First-principles data

According to ωB97M-V//ωB97X-D3(BJ), the gas-phase dissociative ionization e⁻ + SiH2(py) → SiH(py)⁺ + H + 2 e⁻ (py: pyridine) (remark: not checked against measurements) has a thermochemical threshold energy at 0 K of 8.86 eV.
According to ωB97M-V//ωB97X-D3(BJ), electron-attachment-induced NH2 loss from gas-phase TeBr(NH2) giving TeBr⁻ (remark: not checked against measurements) has a thermochemical threshold energy at 0 K of -0.05 eV.
According to r²SCAN-D4//ωB97X-D3(BJ), the gas-phase ion-pair formation e⁻ + HfCl3(SMe) → HfCl3⁺ + SMe⁻ + e⁻ (remark: not checked against measurements) has a thermochemical threshold energy at 0 K of 9.89 eV.
At the PBE0-D3(BJ)//ωB97X-D3(BJ) level, the gas-phase dissociative ionization e⁻ + SiCl3(dmp) → SiCl2(dmp)⁺ + Cl + 2 e⁻ (dmp: 3-dimethylaminopropyl) (remark: not checked against measurements) shows a thermochemical threshold energy at 0 K of 9.02 eV.
At the CCSD(T)//ωB97X-D3(BJ) level, the gas-phase electron-impact dissociative ionization Mo(PF3) + e⁻ → PF3⁺ + Mo + 2e⁻ (remark: not checked against measurements; a ground state's spin is unsure) shows a thermochemical threshold energy at 0 K of 11.41 eV.
According to r²SCAN-D4//ωB97X-D3(BJ), the gas-phase dissociative ionization e⁻ + Hf(CH2Ph)Cl3 → HfCl3⁺ + CH2Ph + 2 e⁻ (remark: not checked against measurements) has a thermochemical threshold energy at 0 K of 10.57 eV.
According to PBE0-D3(BJ)//ωB97X-D3(BJ), the gas-phase dissociative ionization e⁻ + Se(NEtMe)(OH) → Se(OH) + NEtMe⁺ (rearranged) + 2 e⁻ (remark: not checked against measurements) has a thermochemical threshold energy at 0 K of 7.44 eV.
At the B2GP-PLYP-D3(BJ)//ωB97X-D3(BJ) level, the gas-phase dissociative electron attachment e⁻ + GeMe3(Me-amd) → GeMe3⁻ + Me-amd (Me-amd: N,N'-dimethylacetamidinato) (remark: not checked against measurements) shows a thermochemical threshold energy at 0 K of 2.39 eV.
At the PBE0-D3(BJ)//ωB97X-D3(BJ) level, the gas-phase dissociative ionization e⁻ + TeH(iPr) → TeH + iPr⁺ + 2 e⁻ (remark: not checked against measurements) shows a thermochemical threshold energy at 0 K of 9.37 eV.
According to r²SCAN-D4//ωB97X-D3(BJ), the gas-phase dissociative electron attachment e⁻ + Ni(CO)2(N2) → Ni(CO)2⁻ + N2 (remark: not checked against measurements; the double hybrid and the other functionals disagree) has a thermochemical threshold energy at 0 K of 0.10 eV.
At the ωB97M-V//ωB97X-D3(BJ) level, the formation of the SbF3⁺/O⁻ ion pair in electron collisions with free SbOF3 molecules (remark: not checked against measurements; unsure, as CCSD(T) disagrees) shows a thermochemical threshold energy at 0 K of 12.30 eV.
According to ωB97M-V//ωB97X-D3(BJ), the gas-phase dissociative electron attachment e⁻ + MoCp2(OMe) → MoCp2 + OCH3⁻ (remark: not checked against measurements) has a thermochemical threshold energy at 0 K of 1.18 eV.
At the r²SCAN-D4//ωB97X-D3(BJ) level, the gas-phase dissociative electron attachment e⁻ + Si(CH2SiMe3)F3 → Si(CH2SiMe3)F2⁻ + F (remark: not checked against measurements) shows a thermochemical threshold energy at 0 K of 5.37 eV.
At the ωB97M-V//ωB97X-D3(BJ) level, the gas-phase ion-pair formation e⁻ + Al(acac)3 → Al(acac)2⁺ + acac⁻ + e⁻ (acac: acetylacetonato) (remark: not checked against measurements) shows a thermochemical threshold energy at 0 K of 6.34 eV.
At the B2GP-PLYP-D3(BJ)//ωB97X-D3(BJ) level, the dissociative attachment process e + SeO3 → O + SeO2⁻ in the gas phase (remark: not checked against measurements) shows a thermochemical threshold energy at 0 K of 0.11 eV.
According to B2GP-PLYP-D3(BJ)//ωB97X-D3(BJ), the gas-phase dissociative ionization e⁻ + CF2BrCF2Br → CF2BrCF2 + Br⁺ + 2 e⁻ (parent molecule: 1,2-dibromotetrafluoroethane) (remark: this method's mean absolute error is over its lab check's limit) has a thermochemical threshold energy at 0 K of 14.42 eV.